| Formula | Space group | Functional | Formation energy per atom [eV atom⁻¹] |
|---|---|---|---|
| PCl4 | No. 113 | r2SCAN+D4 | -0.79 |